Simulation summary

* intermetallic Cu4Rh2TiAl5 (I4/mmm, no. 139): r²SCAN density of states within about 0.4 eV of the Fermi level 0.363 states/eV per atom
* intermetallic La2AuAl7 (C222, no. 21): AM05 density of states within about 0.4 eV of the Fermi level 0.356 states/eV per atom
* ordered Hf0.5Zr0.5Cr2 (F-43m, no. 216), neutral Zr(Hf) defect, supercell size: 24 atoms: MS2 density of states within about 0.4 eV of the Fermi level 0.824 states/eV per atom
* InGaAs2 (R-3m), Tl substituting for Ga, 1 in 7: LDA density of states within about 0.4 eV of the Fermi level 0.509 states/eV per atom
* Hf2Mn3Ga (R-3m), neutral Ga-on-Hf antisite, 24-atom cell: GGA-PBEsol density of states within about 0.4 eV of the Fermi level 1.059 states/eV per atom
* intermetallic La2Cu4AlSn3 (C222, no. 21), In(Sn) defect (4-fold site), 1 out of 9: r²SCAN density of states within about 0.4 eV of the Fermi level 0.384 states/eV per atom
* Y2BiO2 (I4/mmm), Cd substituting for Y, 10% Cd: LDA density of states within about 0.4 eV of the Fermi level 0.140 states/eV per atom
* intermetallic Ni4In2SnBi5 (P-42m, no. 111): HSE density of states within about 0.4 eV of the Fermi level 0.420 states/eV per atom, energy of mixing from Ni2InSn3 and Ni2InBi3 in the P42/mcm structure 23.50 meV/atom
* In3Se2S2 (P-1): r²SCAN density of states within about 0.4 eV of the Fermi level 0.191 states/eV per atom
* TaSn2SSe5 (Cm, no. 8): r²SCAN+D3(BJ) density of states within about 0.4 eV of the Fermi level 0.214 states/eV per atom
* barium nickel palladium phosphide (Ba2NiPd3P8) (P-4m2, no. 115): r²SCAN density of states within about 0.4 eV of the Fermi level 0.304 states/eV per atom, energy of mixing from BaPd2P4 and BaNi2P4 in the I4/mmm structure 8.597 meV/atom
* β1-Cu3Al (Fm-3m), Zr substituting for Al, 1 in 8: r²SCAN density of states within about 0.4 eV of the Fermi level 0.328 states/eV per atom
* intermetallic ZrAuAl2 (P4/mmm, no. 123): LDA density of states within about 0.4 eV of the Fermi level 0.402 states/eV per atom
* Sc4SnBiN2 (P-6m2), neutral Sc-on-Bi antisite, 32-atom cell: HSE density of states within about 0.4 eV of the Fermi level 0.383 states/eV per atom
* C15 TiCo2, Ta(Co) defect, 1 out of 16: HSE density of states within about 0.4 eV of the Fermi level 0.836 states/eV per atom
* B11 TiAu (P4/nmm, no. 129), Mo(Au) defect, 1 out of 16: rev-vdW-DF2 density of states within about 0.4 eV of the Fermi level 0.733 states/eV per atom
* niobium arsenide (Nb5As4) (I4/m, no. 87), W(Nb) defect (12-fold site), 1 out of 15: vdW-DF3-opt2 density of states within about 0.4 eV of the Fermi level 0.432 states/eV per atom
* intermetallic Mg3La4Ag (P4/mmm, no. 123): LDA density of states within about 0.4 eV of the Fermi level 0.975 states/eV per atom
* Sc5SbTe5 (P-1, no. 2), neutral V(Sc) defect (site 3 of 3), supercell size: 33 atoms: GGA-PBEsol density of states within about 0.4 eV of the Fermi level 0.308 states/eV per atom
* cobalt gallium germanide (Co2Ga2Ge) (P-3m1, no. 164): HISS density of states within about 0.4 eV of the Fermi level 0.412 states/eV per atom
* Mg3ZrIr4 (P4/mmm): r²SCAN+SOC density of states within about 0.4 eV of the Fermi level 0.404 states/eV per atom
* lanthanum cobalt copper carbide (LaCo3CuC) (P6/mmm, no. 191), B(C) defect, 1 out of 6: LDA density of states within about 0.4 eV of the Fermi level 1.025 states/eV per atom
* HfZrAs2S2 (C2): HISS density of states within about 0.4 eV of the Fermi level 0.101 states/eV per atom
* strontium ruthenium oxide (SrRuO3) (Imma, no. 74): GGA-PBEsol density of states within about 0.4 eV of the Fermi level 0.511 states/eV per atom, spin polarisation near the Fermi level -20.22 %, largest spin moment on one atom 1.147 μB; vs experiment: SrRuO3 (perovskite, Pnma): ordered moment = 1.4 μB (for Ru, neutron diffraction)